We ran r2SCAN+D4 on GeSiAs$_2$ [R3m] (temperature: 300) and found that its c-axis κ$_{lat}$ at 300 K from first-principles Boltzmann transport (r²SCAN) is 2.87 W/(m K). When TiOS [I4/m] (temperature: 300) is calculated with r2SCAN+rVV10, the c-axis κ$_{lat}$ at 300 K from first-principles Boltzmann transport (r²SCAN) is 5.07 W/(m K). When SnGe4Te5 [R3m] (temperature: 300) is calculated with r2SCAN+rVV10, the c-axis κ$_{lat}$ at 300 K from first-principles Boltzmann transport (r²SCAN) is 1.36 W/(m K). We ran r²SCAN on SrPb$_3$Dy$_2$Ta$_2$O$_{12}$ [P2$_1$] (temperature: 300) and found that its c-axis κ$_{lat}$ at 300 K from first-principles Boltzmann transport (r²SCAN) is 1.28 W/(m K). When Zn2AlTaN4 [I-4] (temperature: 300) is calculated with r²SCAN, the c-axis κ$_{lat}$ at 300 K from first-principles Boltzmann transport (r²SCAN) is 47.80 W/(m K). We ran r²SCAN on GaAl$_4$N$_5$ [R3m] (temperature: 300, grain: 20) and found that its c-axis κ$_{lat}$ at 300 K from first-principles Boltzmann transport (r²SCAN) is 58.63 W/(m K). We ran r²SCAN on sodium lutetium fluoride (NaLuF$_4$) [P3] (temperature: 300) and found that its c-axis κ$_{lat}$ at 300 K from first-principles Boltzmann transport (r²SCAN) is 2.62 W/(m K). We ran r²SCAN on Th3P4-type Th$_3$As$_4$ (temperature: 300, grain: 20) and found that its c-axis κ$_{lat}$ at 300 K from first-principles Boltzmann transport (r²SCAN) is 3.26 W/(m K). As measured, it has a thermal conductivity of 5.44 W/(m K).